Computed values

At the r2SCAN+rVV10 with HSE06 band edges level, Ag(100) on LaOBr(001) (remark: this method failed a lab check: a barrier's change between two metals on one substrate) shows a φ$_{Bn}$ of 1.08 eV and a φ$_{Bp}$ of 3.94 eV. According to r2SCAN+rVV10 with HSE06 band edges, CuMnAs(001) on InSbS$_3$(001) (remark: this method failed a lab check: a barrier's change between two metals on one substrate) has a φ$_{Bn}$ of 0.530 eV and a φ$_{Bp}$ of 1.62 eV. According to r2SCAN with HSE06 band edges, the TiSi/GaSb(100) interface (remark: this method failed a lab check: a barrier's change between two contacts on one III–V crystal; this method failed a lab check: a barrier's change between two nitrides or other such compounds on Si or Ge) has a φ$_{Bn}$ of 0.388 eV and a φ$_{Bp}$ of 0.150 eV. According to r2SCAN+rVV10 with HSE06 band edges, Ag(110)/MoTe$_2$ monolayer (remark: this method failed a lab check: a barrier's change between two contacts, against spectra) has a φ$_{Bn}$ of 0.404 eV and a φ$_{Bp}$ of 0.972 eV. At the r2SCAN+rVV10 with HSE06 band edges level, Fe$_3$Si(110) on GdGaO$_3$(001) (remark: this method failed a lab check: a barrier's change between two metals on one substrate; 4f levels left out) shows a φ$_{Bn}$ of 2.12 eV and a φ$_{Bp}$ of 3.70 eV. At the r2SCAN+rVV10 with HSE06 band edges level, TiTe$_2$(0001) on LiF(100) (remark: this method failed a lab check: a barrier's change between two metals on one substrate) shows a φ$_{Bn}$ of 7.24 eV and a φ$_{Bp}$ of 4.61 eV. According to r2SCAN+rVV10 with HSE06 band edges, NbP(101) on BaPbO$_3$(001) (remark: this method failed a lab check: a barrier's change between two metals on one substrate) has a φ$_{Bn}$ of -1.33 eV and a φ$_{Bp}$ of 1.85 eV. At the r2SCAN+rVV10 with HSE06 band edges level, Nb(110) on YNbO$_4$(010) (remark: this method failed a lab check: a barrier's change between two metals on one substrate) shows a φ$_{Bn}$ of 0.997 eV and a φ$_{Bp}$ of 4.19 eV. According to r2SCAN with hybrid band edges, amorphous La0.9Al0.1O1.5 on 4H-SiC (remark: a learned potential made the glass; this method failed a lab check: barrier for electrons) has a conduction band offset E$_c$(La$_{0.9}$Al$_{0.1}$O$_{1.5}$) − E$_c$(4H-SiC) of 0.365 eV. According to r2SCAN+rVV10 with HSE06 band edges, P63/mmc AuSn(10-11) on P4/nmm Ba2OTe(001) (remark: this method failed a lab check: a barrier's change between two metals on one substrate) has a φ$_{Bn}$ of 0.963 eV and a φ$_{Bp}$ of 1.45 eV. According to r2SCAN+rVV10 with HSE06 band edges, NbC(100)/PdSe$_2$ monolayer (remark: the sheet didn't stay whole; this method failed a lab check: a barrier's change between two contacts, against spectra) has a φ$_{Bn}$ of 0.759 eV and a φ$_{Bp}$ of 1.49 eV. At the r2SCAN+rVV10 with HSE06 band edges level, LuRh$_2$(100) on Ca$_3$Ti$_2$O$_7$(100) (remark: this method failed a lab check: a barrier's change between two metals on one substrate) shows a φ$_{Bn}$ of 0.491 eV and a φ$_{Bp}$ of 3.54 eV. According to r2SCAN+rVV10 with HSE06 band edges, Ru(0001) on KBr(100) (remark: this method failed a lab check: a barrier's change between two metals on one substrate) has a φ$_{Bn}$ of 1.81 eV and a φ$_{Bp}$ of 3.71 eV. At the r2SCAN+rVV10 with HSE06 band edges level, PaN(111) on SrS(100) (remark: this method failed a lab check: a barrier's change between two metals on one substrate) shows a φ$_{Bn}$ of 0.131 eV and a φ$_{Bp}$ of 3.29 eV. According to r2SCAN+rVV10 with HSE06 band edges, AlB$_2$(10-11) on InP(111)A, fit 4 (remark: this method failed a lab check: a barrier's change between two metals on one substrate) has a φ$_{Bn}$ of 0.536 eV and a φ$_{Bp}$ of 0.846 eV. At the r2SCAN+rVV10 with HSE06 band edges level, ZrB$_2$(10-11) on ScNbO$_4$(010) (remark: this method failed a lab check: a barrier's change between two metals on one substrate) shows a φ$_{Bn}$ of 1.07 eV and a φ$_{Bp}$ of 4.06 eV.